DFT results

GaPt9Hf2 [P4/mmm], neutral antisite Ga on the Pt sublattice (Ga_Pt) (site 2 of 4), calculated in a cell of 24 atoms; r2SCAN+D3(BJ)-ATM; average DOS within approximately ±0.4 eV of the Fermi level: 0.267 states/eV per atom
ZnNiAs [F-43m], neutral antisite Ni on the As sublattice (Ni_As), calculated in a cell of 24 atoms; LAK; average DOS within approximately ±0.4 eV of the Fermi level: 0.496 states/eV per atom
Fe5Pt [P-1]; r²SCAN; average DOS within approximately ±0.4 eV of the Fermi level: 0.495 states/eV per atom; spin polarization near the Fermi level: -50.08 %; max. atomic spin moment m_s: 2.903 Bohr magnetons
Pd3TlH [Pm-3m], Ge substituting for Tl, 1 in 7; rMS-RPBEl (remark: doubtful: the average over energy may be far from the value at the Fermi level itself, and can even change the other way); average DOS within approximately ±0.4 eV of the Fermi level: 0.142 states/eV per atom